Task: estimate the AM05 result for a Ga-on-Al substitution (site 1 of 2) in In<sub>5</sub>Al<sub>2</sub>Sb<sub>7</sub> (No. 8) (1-in-6 replacement).
Answer: theoretical energy separation between the highest filled and lowest empty states 0.000 eV

Q: What does BEEF-vdW give for In2AlBSb4 (Cm) (remark: doubtful: it includes the strain energy of another functional's geometry)?
A: The formation energy is 0.18 eV/atom.

Q: What does rev-vdW-DF2 give for Mg4AlGa3Te4Se6 (Cm)?
A: The crystal density is 4.691 g/cm3, the average nearest-neighbour interatomic distance is 2.621 Å, the a is 34.01 Å, the unit-cell edge length b is 4.033 Å, the c-axis length is 6.947 Å and the angle between the a and c axes of the conventional cell is 101.8 degrees.

Task: estimate the r2SCAN result for a V<sub>2</sub>Ir<sub>3</sub>Al(110) slab (No. 123) (7.9-Å-thick slab).
Answer: density of states within about 0.2 eV of the Fermi energy 0.961 states/eV per atom

Q: What does HSE06 give for NdTlSe2 (R-3m) (remark: not the ground state)?
A: The highest spin magnetic moment among all atomic sites is 2.863 μB.

Q: What does LDA give for a BaCu<sub>2</sub>Te<sub>2</sub>(010) slab (No. 62) (4.4-Å-thick slab)?
A: The theoretical E<sub>g</sub> is 1.46 eV.

Task: estimate the HSE06 result for a neutral In-on-Zn antisite (site 2 of 3) in La2Pt3Zn4In (P-4m2) (30-atom cell).
Answer: density of states within about 0.4 eV of the Fermi energy 0.469 states/eV per atom

Task: estimate the LDA result for a magnesium silicide(10-10) slab (No. 189) (6.1-Å-thick slab).
Answer: vacuum work function 4.06 eV

Q: What does HSE06 give for a L12 YbIn<sub>3</sub>(111) slab (10.5-Å-thick slab)?
A: The theoretical E<sub>g</sub> is 0.00 eV.

Task: estimate the r2SCAN+D3(BJ) result for In<sub>5</sub>Ga<sub>3</sub>Te<sub>2</sub>Se<sub>6</sub> (No. 8).
Answer: m<sub>e</sub>* 0.14 m0

Q: What does r2SCAN give for V<sub>4</sub>GaSi (No. 123) (remark: doubtful: two programs disagree under PBEsol)?
A: The extinction coefficient at 589 nm is 3.081.

Q: What does LDA give for a N-on-O substitution (site 1 of 3) in cadmium gallate (No. 40) (1-in-24 replacement) (remark: doubtful: it includes the strain energy of another functional's geometry)?
A: The substitution energy is 4.71 eV.

Task: estimate the PBEsol result for V substituting for Ti (site 2 of 2) in D024 TiPd3 (P63/mmc) (1 in 12).
Answer: density of states within about 0.4 eV of the Fermi energy 0.469 states/eV per atom, spin polarization P close to the Fermi level 23.90 %, cell spin magnetic moment 1.826 μB and highest spin magnetic moment among all atomic sites 1.497 μB

Q: What does PBEsol give for AlB<sub>3</sub>P<sub>2</sub>As<sub>2</sub> (No. 156)?
A: The lowest Γ-point phonon frequency excluding acoustic modes (imaginary reported as negative) is 64.15 cm⁻¹.

Q: What does r2SCAN give for a MgGa<sub>3</sub>(111) slab (No. 221) (11.9-Å-thick slab) (remark: doubtful)?
A: The vacuum work function is 3.93 eV.

Task: estimate the PBEsol result for Hf<sub>5</sub>MnFe<sub>4</sub> (No. 123) (remark: doubtful).
Answer: highest spin magnetic moment among all atomic sites 0.463 μB